DFT results

With PBEsol, we obtain for Al-site Ga (5-fold site) in Al2AgPdLa [Cmme] (on 1 of 12 sublattice sites) a substitutional energy of 0.0 eV.
With optB88-vdW, we obtain for Cu-site Pd in Al8Cu3Ru [Pm-3m] (on 1 of 6 sublattice sites) a substitutional energy of -1.2 eV.
Calculations on O-site F (next to 2 Nb) in tetragonal NbKO3 (on 1 of 24 sublattice sites) with r2SCAN (remark: doubtful) yield a substitutional energy of -0.9 eV.
Calculations on Hf-site Sn in HfScN2 [P4/mmm] (on 1 of 8 sublattice sites) with r2SCAN (remark: doubtful) yield a substitutional energy of 6.6 eV.